First-principles data

## amorphous In-Ga-Zn-O (In:Ga:Zn = 1:4:1), Ga atom (bonded to 4 O; 3.35 Å from the defect) at an O vacancy with one H 2.0 Å away (charge -1; as H on metal; the missing O was bonded to 1 In and 2 Ga; the metals nearest to the vacant site are Ga at 1.5 Å, In at 1.6 Å, Ga at 2.3 Å, Ga at 3.3 Å and Zn at 3.6 Å)
r2SCAN results
remark: not checked against measurements; a learned potential made the glass; metals trap two of the electrons, and in HSE06 such forms are almost never as stable as charge +1; without the cell's charged background, about 0.2 eV higher per unit of positive charge; with the core hole its sign may differ
initial-state Ga 1s core-level binding energy shift relative to the Ga average in the defect-free film: 0.19 eV
initial-state ΔBE(Ga 1s) vs. the same atom without the defect: -0.11 eV